Simulation summary

[ωB97X-D3(BJ)] gaseous CuI⁻, doublet, anion of: copper monoiodide: net atomic charge of copper in the Hirshfeld scheme = -0.40 e, net atomic charge of iodine in the Hirshfeld scheme = -0.60 e, Cu Hirshfeld spin population = 0.90, I Hirshfeld spin population = 0.10
[ωB97X-D3(BJ)] gaseous CuCp(NH3)⁻, doublet, anion of: ammine(cyclopentadienyl)copper (remark: more diffuse functions might bind the anion more): net atomic charge of copper in the Hirshfeld scheme = -0.08 e, Hirshfeld charge of the cyclopentadienyl ligand = -0.74 e, Hirshfeld partial charge of the ammonia ligand = -0.18 e, Cu Hirshfeld spin population = 0.47, Hirshfeld ρ_spin(Cp) = 0.11, Hirshfeld spin population of the ammine ligand = 0.42
[ωB97X-D3(BJ)] gaseous CuCp(SMe2)⁻, doublet, in loosely held pieces, anion of: (cyclopentadienyl)(dimethyl sulfide)copper: net atomic charge of copper in the Hirshfeld scheme = 0.28 e, Cu Hirshfeld spin population = 0.01
[ωB97X-D3(BJ)] gaseous Cu(OMe)2⁺, triplet, cation of: dimethoxocopper (remark: a ground state's spin is unsure): net atomic charge of copper in the Hirshfeld scheme = 0.61 e, Hirshfeld charge on each methoxy ligand = 0.20 e, Cu Hirshfeld spin population = 0.26, Hirshfeld spin population per methoxide ligand = 0.87
[ωB97X-D3(BJ)] gaseous CuF2⁻, singlet, anion of: copper difluoride: net atomic charge of copper in the Hirshfeld scheme = 0.09 e, Hirshfeld charge on each F atom = -0.55 e
[ωB97X-D3(BJ)] gaseous Cu(acac)(CO)⁺, doublet, cation of: (acetylacetonato)(carbonyl)copper: net atomic charge of copper in the Hirshfeld scheme = 0.47 e, Hirshfeld charge of the acetylacetonate ligand = 0.42 e, CO ligand charge (Hirshfeld) = 0.12 e, Cu Hirshfeld spin population = 0.01, Hirshfeld spin population on the acetylacetonato ligand = 0.98, Hirshfeld spin density on the CO ligand = 0.00
[ωB97X-D3(BJ)] gaseous Cu(OAc)2⁺, singlet, cation of: bis(acetato)copper: net atomic charge of copper in the Hirshfeld scheme = 0.83 e, Hirshfeld charge on each acetato ligand = 0.08 e
[ωB97X-D3(BJ)] gaseous Cu(NMe2)⁻, doublet, anion of: (dimethylamido)copper: net atomic charge of copper in the Hirshfeld scheme = -0.37 e, net Hirshfeld charge on the dimethylamide ligand = -0.63 e, Cu Hirshfeld spin population = 0.91, Hirshfeld ρ_spin(NMe₂) = 0.09
[ωB97X-D3(BJ)] gaseous CuCl(PF3), name: chloro(trifluorophosphine)copper: net atomic charge of copper in the Hirshfeld scheme = 0.30 e, net atomic charge of chlorine in the Hirshfeld scheme = -0.43 e, Hirshfeld charge on the PF3 ligand = 0.13 e
[ωB97X-D3(BJ)] gaseous CuCl(NMe3), name: chloro(trimethylamine)copper: net atomic charge of copper in the Hirshfeld scheme = 0.24 e, net atomic charge of chlorine in the Hirshfeld scheme = -0.48 e, Hirshfeld charge on the trimethylamine ligand = 0.24 e
[ωB97X-D3(BJ)] gaseous Cu(acac)(NCMe)⁺, doublet, cation of: (acetonitrile)(acetylacetonato)copper: net atomic charge of copper in the Hirshfeld scheme = 0.73 e, Hirshfeld charge of the acetylacetonate ligand = -0.02 e, Hirshfeld charge on the acetonitrile ligand = 0.28 e, Cu Hirshfeld spin population = 0.63, Hirshfeld spin population on the acetylacetonato ligand = 0.35, Hirshfeld spin population on the acetonitrile ligand = 0.02